DFT results

formula & space group & case & method & remark & result \\
\hline
delafossite ScCuO2 & R-3m & Ta substituting for Cu, 1 in 7 & MS-PBEl & - & total spin magnetic moment of the cell 2 μ_B; highest spin magnetic moment among all atomic sites 0.887 μ_B \\
Mg$_4$YAg & Pmma, orthorhombic & Ca$_{\mathrm{Mg}}$ (next to 2 Ag, 8 Mg and 2 Y), 1 of 16 replaced & optPBE-vdW & - & DOS within ~0.4 eV of E$_F$ 0.563 states/eV per atom \\
MgSn$_3$O$_4$ & - & neutral V$_{\mathrm{Sn}}$ (site 1 of 2) in a sheet, 32 atoms per supercell & r²SCAN & doubtful & E$_{vac}$ − E$_{VBM}$ 5.00 eV \\
ordered Ga$_{0.6}$Al$_{0.4}$As & I-4m2, tetragonal & (100) surface, slab thickness = 8.0 Å & TM & - & E$_{vac}$ − E$_{VBM}$ 5.17 eV \\
MnFe2F8 & I-42m & (101) surface, 4.3 Å film & HISS & not the ground state; doubtful: this k-mesh is coarse for a metal & E$_{vac}$ − E$_{VBM}$ 9.72 eV \\
V$_3$Pd$_6$CuAg$_2$ & Cmmm, orthorhombic & - & r²SCAN & - & ρ 10.15 g cm⁻³; average nearest-neighbor distance ⟨d$_{NN}$⟩ 2.659 Å; lattice parameter along the a axis 3.881 Å; b-axis lattice constant 11.72 Å; cell length c 7.698 Å; mean Ag–neighbor distance (12 nearest neighbors) 2.815 Å \\
MoCuAl$_4$ & I4/mmm, tetragonal & neutral V$_{\mathrm{Cu}}$, 24 atoms per supercell & r²SCAN & - & DOS within ~0.4 eV of E$_F$ 0.163 states/eV per atom \\
HfZrAg & I4mm, tetragonal & - & MACE-MPA-0 (machine-learned potential) & - & volume 21.1 Å³/atom \\